Computed values

At the HSE06 on r2SCAN+rVV10 geometries level, a freestanding (001)-oriented tetragonal HfO2 (P42/nmc) thin film with a thickness of 6 cation layers (hkl in the 3.6 × 3.6 × 5.2 Å cell setting, 2 HF/25 Å² adsorbed on each face) (remark: not checked against measurements; it may have no barrier to the lower form; only metastable) shows a surface energy σ (mean of both faces, relative to the crystal and free HF at 0 K) of -0.45 J/m², an energy with respect to the bulk monoclinic (P21/c) phase and isolated HF at 0 K of 35.0 meV per cation and a binding energy per adsorbed HF relative to the pristine film (negative for favorable binding) of -1.414 eV.
According to PBEsol on r2SCAN+rVV10 geometries, a freestanding (101)-oriented tetragonal ZrO2 (P42/nmc) thin film with a thickness of 5 cation layers (hkl in the 3.6 × 3.6 × 5.2 Å cell setting, 3 NH3/45 Å² adsorbed on each face) (remark: not checked against measurements; it may have no barrier to the lower form; only metastable) has a surface energy σ (mean of both faces, relative to the crystal and free NH3 at 0 K) of 0.30 J/m², an energy with respect to the bulk monoclinic (P21/c) phase and isolated NH3 at 0 K of 164.3 meV per cation and a binding energy per adsorbed NH3 relative to the pristine film (negative for favorable binding) of -0.841 eV.
At the HSE06 on r2SCAN+rVV10 geometries level, a polar o-phase (Pca21) Hf0.5Zr0.5O2 (001) film with 8 layers of metal ions and vacuum on both sides (Ps along c, interleaved Hf and Zr atomic layers, each surface carrying 2 H2O and the positive one donating 1 H⁺ to the negative one, counts per 26 Å² cell) (remark: not checked against measurements) shows a surface energy σ (mean of both faces, relative to the crystal and free H2O at 0 K) of -0.10 J/m², an energy with respect to the bulk monoclinic (P21/c) phase and isolated H2O at 0 K of 45.7 meV per cation and an E(parent bulk) − E(monoclinic P21/c bulk) of 67.1 meV per cation.